Simulation summary

When the band of the N-C stretch of CH2 bonded to C and N (mixed with the rock of CH3 bonded to C; the lower in wavenumber of 2 such; 2 modes per cell) at the reacting site after the step Hf(NEtMe)4 → Hf(NEtMe)3* + NEtMe* on bare p(2x2) Si(100) slab with buckled Si–Si dimers (A_cell = 1.2 nm²) is calculated with rev-vdW-DF2 (remark: not checked against measurements; the product may have lower forms), the infrared intensity (per cell, field normal to the surface) is 5.3 km/mol. When the reaction C3H7Cl2OSi* + H* → C3H8Cl2OSi at a full inhibitor layer of trichloro(propyl)silane (bound by Si(nPr)Cl3 + H* → SiC3H7Cl2* + HCl; 2.7 per nm²) on a-Al2O3 (7.2 OH/nm²) (slab cell with a surface area of 1.11 nm²) is calculated with transition-state theory on r2SCAN+rVV10 (remark: this method missed its lab check on layers' densities and losses; one patch of a glass that a learned potential made; the slab has a lower form), the log10 of the rate constant of desorption of the gaseous product in s⁻¹ (250 °C) is 9.3. We ran LAK + Boltzmann transport with a constant relaxation time on Zr2Ni12P7 (P-6) (r2SCAN structure) (remark: the same calculation in r2SCAN missed its lab check on Hall coefficients for a constant mean free path; the mean Hall coefficient's sign depends on the scattering that is assumed; so anisotropic that a polycrystal's value can lie far from the mean) and found that its ordinary weak-field Hall coefficient at 295 K (negative if electron-like) (field along a) is 5.19 ×10⁻¹⁰ m³/C, its ordinary weak-field Hall coefficient at 295 K (negative if electron-like) (field along c) is -4.91 ×10⁻¹⁰ m³/C and its ordinary weak-field Hall coefficient at 295 K (negative if electron-like) (averaged over directions) is 1.82 ×10⁻¹⁰ m³/C. We ran TASK on r2SCAN geometries on InGaZnO4 (R3m) with Ti on 4% of the Ga sites (4.9×10²⁰ cm⁻³) (crystal with Ga and Zn in separate layers, periodic array of neutral dopants, at the undoped r2SCAN lattice, no spin-orbit coupling) (remark: not checked against measurements) and found that its shift of the valence band edge on doping (aligned at the host's cores) is -0.025 eV, its spectral weight kept by the valence band edge is 96 %, its share of the valence band edge on Ti is 0.1 %, its shift of the conduction band edge on doping (aligned at the host's cores) is 0.006 eV, its spectral weight kept by the conduction band edge is 99 % and its share of the conduction band edge on Ti is 0.3 %. When LiAg2Ge (Fm-3m) (averaged over orientations, single crystal with fully diffuse surfaces) is calculated with RPBE + a Boltzmann size-effect model (remark: not checked against measurements; its bulk resistivity comes from a calculation that missed its lab check), the thin-film resistivity at 295 K (5 nm thick) is 27.8 μΩ cm, the thin-film resistivity at 295 K (10 nm thick) is 21.6 μΩ cm, the thin-film resistivity at 295 K (20 nm thick) is 18.4 μΩ cm and the thin-film resistivity at 295 K (50 nm thick) is 16.6 μΩ cm. When an O atom (bonded to 1 In and 2 Ga; 2.97 Å from the defect) at an O vacancy holding one H (charge +1; as H on metal; the missing O was bonded to 1 In, 1 Ga and 2 Zn; nearest metals Zn at 1.7 Å, Zn at 1.9 Å, Ga at 2.2 Å, In at 2.5 Å and Zn at 3.1 Å) in low-density non-crystalline InGaZnO4 (mass density 4.75 g/cm³) is calculated with HSE06 on r2SCAN geometries (remark: such values missed their lab check; a learned potential made the glass), the quadrupole coupling C_Q of ¹⁷O is 6.46 MHz. When a W_Ga center in α-Ga2O3 (R-3c) is calculated with HSE06 hybrid DFT, the distance from the W atom to its nearest neighbour, O (charge +3) is 1.82 Å, the displacement of the W atom from the lattice site (charge +3) is 0.06 Å, the distance from the W atom to its nearest neighbour, O (charge +2) is 1.82 Å, the displacement of the W atom from the lattice site (charge +2) is 0.07 Å, the distance from the W atom to its nearest neighbour, O (charge +1) is 1.97 Å and the displacement of the W atom from the lattice site (charge +1) is 0.07 Å. We ran transition-state theory on r2SCAN+rVV10 on (cyclopentadienyl)trimethoxohafnium adsorbed on a full inhibitor layer of (dimethylamino)trimethylsilane (bound by SiMe3(NMe2) → SiC5H14N* + ½ H2; 2.0 per nm²), less one molecule per cell, on bare (110) face of tungsten (slab cell with a surface area of 1.48 nm²) (remark: not checked against measurements; with estimated vibrations) and found that its Arrhenius activation energy of molecular desorption (250 °C) is 3.38 eV, its log10 of the prefactor of molecular desorption in s⁻¹ (250 °C) is 24.4, its log10 of the rate constant of molecular desorption in s⁻¹ (150 °C) is -15.9, its log10 of the rate constant of molecular desorption in s⁻¹ (250 °C) is -8.2 and its log10 of the rate constant of molecular desorption in s⁻¹ (350 °C) is -3.0. We ran DFT (PBEsol) on Hf0.5Zr0.5O2:Ti (6.25 cat%) in the monoclinic P21/c phase (epitaxially strained to the (111) plane of the polar phase at -1% biaxial strain, in its own lowest-energy orientation, single Hf15Zr15Ti2O64 SQS) (remark: not checked against measurements; the monoclinic phase is strongly distorted) and found that its energy relative to the polar Pca21 film is 7.0 meV per formula unit. When MoO2(NH)Cl* dissociation to MoO2Cl* + NH* on β-Mo2N(001) (Mo/N termination) is calculated with harmonic transition-state theory on RPBE//rev-vdW-DF2, the log10 of the backward rate constant in s⁻¹ (300 °C, per site at unit coverages) is 4.9. When gaseous PdCl (name: palladium monochloride) is calculated with binary-encounter-Bethe (BEB) theory on Hartree-Fock orbitals with an ωB97M-V threshold (remark: not checked against measurements; Hartree-Fock's electronic state may differ from DFT's), the peak total electron-impact ionization cross section is 9.13 Å² and the electron energy at the peak of the ionization cross section is 72 eV. When the etch step (*O)3Si(CH3) + H2O(g) → (*O)2Si(CH3)(OH) + *OH (H2O breaking the Si-O back bond) on amorphous SiO2 surface bearing 4.1 Si-CH3 groups per square nanometer (scission of the 1.66 Å bond at the Si with starting bonds Si-O 1.61, 1.64, 1.66 Å and Si-C 1.84 Å, in-plane cell area 1.45 nm²) is calculated with HSE06-D3(BJ)//r2SCAN+rVV10 with a CCSD(T) cluster correction (remark: not checked against measurements; one patch of a glass that a learned potential made; one site of one small amorphous model), the adsorption energy before reaction (negative if bound) is -0.38 eV. We ran LDA on r2SCAN+rVV10 geometries on a wurtzite Al0.67Sc0.33N(0001) film sandwiched between two Ir(111) electrodes under short-circuit boundary conditions (t_FE = 8 cation layers, ordered alloy (minority-cation zigzag chains), Ir (fcc) strained to the FE, abrupt interfaces, single domain) (remark: the same calculation in HSE06 missed its lab check) and found that its electron barrier (interface that the polarization points away from) is 1.24 eV, its electron barrier (interface that the polarization points toward) is 1.63 eV, its hole barrier (interface that the polarization points away from) is 1.55 eV and its hole barrier (interface that the polarization points toward) is 1.15 eV. We ran r2SCAN meta-GGA on an H atom (neighbours Zn at 1.70 Å (which has 4 O); nearest O at 2.32 and 2.50 Å) with the most spin in its sphere at interstitial H (charge 0; as H on metal; nearest metals Zn at 1.7 Å, Zn at 2.8 Å, Ga at 2.9 Å, In at 3.2 Å and In at 3.3 Å) in amorphous oxide with a metal composition of In:Ga:Zn = 2:1:2 (remark: a learned potential made the glass; the structure isn't a minimum in HSE06; this form is never the stable one in HSE06) and found that its net s spin on the atom (in its PAW sphere) is 0.255 electrons. We ran ωB97M-V/SMD//B3LYP-D4 on the Sn–O bond-breaking reaction of Sn(OH)3-OSn(OH)3 (SnO2 cluster model) in water with NH2OH as the O-nucleophile (plus 3 explicit H2O, etchant conc. 1 M, route beginning with attachment of the incoming group to the metal) (remark: this method missed its lab check; the metal has fewer neighbors than in many solids, so may react far more easily than its film; the metal may hold too few waters; ωB97M-V's barriers on metals are below measured ones; forms with a further bridge, which can be much lower, were left out) and found that its Gibbs energy barrier at 25 °C (largest rise from the reactants or any minimum reached first) is 53.0 kJ/mol and its log10 of the Eyring rate per bond in s⁻¹ (25 °C, 1 mol/L of etchant) is 3.5. When gaseous PdOBr⁺ (triplet, cation of: bromooxopalladium) is calculated with ωB97X-D3(BJ) (remark: a ground state's spin is unsure), the Pd-O distance is 1.775 Å, the Pd-Br distance is 2.487 Å and the Br-Pd-O angle is 180 degrees. We ran RPBE on a He_i center in rock-salt TiC (Fm-3m) (minimum-energy geometry along the jump path) (remark: not checked against measurements) and found that its relaxation volume is 6.8 Å³. We ran optB88-vdW//r2SCAN+rVV10 on the reaction RuO4 → RuO3* + O* at a full inhibitor layer of butanethiol (bound by BuSH → C4H9S* + ½ H2; 5.6 per nm²) on bare TiN(100) slab (slab cell with a surface area of 1.78 nm²) (remark: not checked against measurements; a surface atom is drawn up, over an unknown barrier; other bonds change too; the inhibitors move aside, over an unknown barrier; the reference layer relaxed to a lower form) and found that its reaction energy (from the separated reactants to the adsorbed products) is -3.99 eV. When an isolated pair of neutral Zn and Xe atoms (lowest electronic state found, spin-unrestricted) is calculated with scalar-relativistic r2SCAN, the net number of unpaired spins (2.4 Å apart) is 0.00, the net number of unpaired spins (2.6 Å apart) is 0.00, the net number of unpaired spins (2.8 Å apart) is 0.00, the net number of unpaired spins (3 Å apart) is 0.00, the net number of unpaired spins (3.25 Å apart) is 0.00 and the net number of unpaired spins (3.5 Å apart) is 0.00. We ran r2SCAN+rVV10//rev-vdW-DF2 on Al(CH2CHCH2)I* → AlI* + CH2CHCH2* on Al/Ir-terminated IrAl(110) (remark: the same calculation in rev-vdW-DF2 missed its lab check) and found that its activation barrier from the adsorbed reactant is 0.33 eV. We ran ωB97M-V/SMD//B3LYP-D4 on Si-Si bond oxidation by peracetic acid in water (Si cluster model SiH(SiH3)(OH)-SiH3) (3 additional explicit water molecules, 1 M etchant, stepwise oxidation) (remark: this method missed its lab check) and found that its gas-phase electronic part of the Gibbs energy barrier at 25 °C is 18.2 kJ/mol, its continuum solvation part of the Gibbs energy barrier at 25 °C is 4.5 kJ/mol, its zero-point part of the Gibbs energy barrier at 25 °C is 4.4 kJ/mol, its thermal enthalpy part of the Gibbs energy barrier at 25 °C is -2.7 kJ/mol and its entropic (-TΔS) part of the Gibbs energy barrier at 25 °C is 60.0 kJ/mol. We ran LC-ωPBE-D3(BJ)/SMD//B3LYP-D4 on HF-mediated Si–O bond scission in the SiO2 model cluster Si(OSiH3)F2-OSiH3 in water (with 6 extra explicit water molecules and 1 M etchant, via an associative route other than the lowest route identified) (remark: this method missed its lab check) and found that its Gibbs energy barrier at 25 °C (largest rise from the reactants or any minimum reached first) is 55.8 kJ/mol. We ran HSE06-D3(BJ) on r2SCAN+rVV10 geometries on a parallel bilayer of CdI2-type PbCl2 on InSe in AbbA CaB stacking (sites lettered from the bottom, anions in capitals, strained to a common lattice) (remark: not checked against measurements; sensitive to the layer spacing, which this method didn't relax) and found that its energy relative to AbbA BcA stacking is -9.81 meV per unit cell. When the reaction [C4H10O3P]H* + HfCl4 → [C4H10O3P]HfCl3* + HCl at a full inhibitor layer of butylphosphonic acid (bound by BuPO3H2 + OH* → PC4H10O3* + H2O; 3.3 per nm²) on a-HfO2 (6.7 OH/nm²) (10 Pa gas pressure, 1.19 nm² cell) is calculated with transition-state theory on r2SCAN+rVV10 (remark: not checked against measurements; an unconfirmed saddle; one patch of a glass that a learned potential made; with estimated vibrations), the Arrhenius activation energy of the reaction from the adsorbed state (250 °C) is 0.52 eV, the log10 of the prefactor of the reaction from the adsorbed state in s⁻¹ (250 °C) is 13.1, the log10 of the rate constant of the reaction from the adsorbed state in s⁻¹ (250 °C) is 8.1, the log10 of the reverse rate constant in s⁻¹ (250 °C) is 11.7 and the log10 of the reaction probability per collision (250 °C) is 0.0. When a two-atom system of uncharged Si and Sr in free space (positive sign corresponds to δ+ on Sr, lowest electronic state obtained) is calculated with scalar-relativistic r2SCAN, the dipole moment (0.2 Å apart) is 1.19 D, the dipole moment (0.25 Å apart) is 1.24 D, the dipole moment (0.3 Å apart) is 1.11 D, the dipole moment (0.35 Å apart) is 1.39 D, the dipole moment (0.4 Å apart) is 1.75 D and the dipole moment (0.45 Å apart) is 1.88 D. We ran transition-state theory on HSE06-D3(BJ)//r2SCAN+rVV10 on the reaction [C2HN3]H* + RuO4 → [C2HN3]ORuO2(OH)* at a full inhibitor layer of 1,2,4-triazole (bound by triazole + NH2* → C2H2N3* + NH3; 3.4 per nm²), less one molecule per cell, on a-Si3N4 with an areal density of 4.3 per nm² for NH2 and 4.3 per nm² for NH (10 Pa gas pressure, 1.16 nm² cell) (remark: not checked against measurements; its edge-sharing tetrahedra may be unusually reactive; one patch of a glass that a learned potential made; the slab has a lower form; with estimated vibrations) and found that its log10 of the net rate per site in s⁻¹, ignoring competing reactions (150 °C) is -5.1, its log10 of the net rate per site in s⁻¹, ignoring competing reactions (250 °C) is -4.0 and its log10 of the net rate per site in s⁻¹, ignoring competing reactions (350 °C) is -3.3. When the aqueous half-reaction [MoF3(OH)(H2O)2] + e⁻ ⇌ [MoF3(OH)(H2O)2]⁻ is calculated with ωB97M-V/C-PCM//B3LYP-D4 with no outer waters and a literature proton hydration energy (remark: the same calculation in ωB97M-V/SMD missed its lab check), the standard reduction potential vs SHE is -0.51 V. When a surface Al atom (bonded to 6 Ni and 4 Al, and to N and Si of the adsorbate; level with the adsorbate-free surface's top heavy atom) beside reacted trisilylamine (split into H7NSi3 (on Al and Ni) and 2 × H (on Ni)) on bare NiAl(110) (coverage 1.08 per nm²) is calculated with r2SCAN ΔSCF on r2SCAN+rVV10 geometries (remark: its lab check passed, but had no case like this; other products may be lower), the core-level Al 2p3/2 binding-energy shift (relative to the substrate's own line) is 0.63 eV, the initial-state part of the Al 2p3/2 shift (relative to the substrate's own line) is 0.63 eV and the final-state (screening) part of the Al 2p3/2 shift (relative to the substrate's own line) is 0.00 eV. We ran PBEsol (partly with r2SCAN force constants) + T-matrix and Boltzmann transport on an O_As center in As1 Ga1 (1×10²⁰ cm⁻³ neutral defects, each with 1 unpaired electron and oxygen relaxed off-center) (remark: the same calculation in r2SCAN missed its lab check; leaves out scattering by the defect's spin or reorientation; rough, as it relaxed to another structure than r2SCAN's; that move may be an artifact of one k-point) and found that its lattice thermal conductivity at 300 K (with only the defect's mass change) is 31.6 W/(m K) and its lattice thermal conductivity at 300 K (with only the defect's force-constant change) is 21.6 W/(m K). When an individual Ru adatom on Cu(111) in the presence of 0.25 ML of coadsorbed I is calculated with DFT (PBEsol) (remark: the same calculation in r2SCAN+rVV10 missed its lab check on metal adatoms; the adatom is metastable, as it's lower once it enters or rearranges the surface; functionals disagree on its spin; the added element's arrangement is assumed), the adsorption energy from the free atom (negative if bound) is -5.161 eV. We ran ωB97X-D3(BJ) on gaseous AsH2(CF3) (name: (trifluoromethyl)arsine) and found that its As-H distance (center to ligand) is 1.514 Å, its As-C distance is 1.999 Å, its C-As-H angle is 92 degrees and its H-As-H angle is 93 degrees. When the reaction Mo((CH3)3CN)2(N(CH3)2)2(g) + 3/2 CH3OH(g) → Mo(s) + 4 HCN(g) + 3/2 CO(g) + 8 CH4(g) is calculated with rev-vdW-DF2 (remark: this method missed its lab check, putting depositions too far uphill), the electronic reaction energy is 4.69 eV, the reaction free energy with each gas at 1 bar (200 °C) is -3.94 eV, the reaction free energy with each gas at 1 bar (300 °C) is -5.53 eV and the reaction free energy with each gas at 1 bar (400 °C) is -7.10 eV.